DFT results

Compound & Space group & Case & Method & Remark & Isotropic component of the ¹⁷⁷Hf hyperfine tensor [MHz] & ¹⁷⁷Hf anisotropic hyperfine parameter b (A∥ = a + 2b) [MHz] \\
\hline
polar orthorhombic hafnia & #29 & Si at the Hf position next to C at the O position, charge +1, spin 1/2, on the O site with 4 Hf at a mean 2.18 Å, about C1 symmetry, nucleus: Hf with 6 O at 1.99 to 2.28 Å and 1 C at 2.35 Å, 2.35 Å from the atom with the most spin & DD-PBE0 on HSE06 geometries & the electron may be partly the host's own; the isotropic part lacks core polarization & -9.55 & -0.74 \\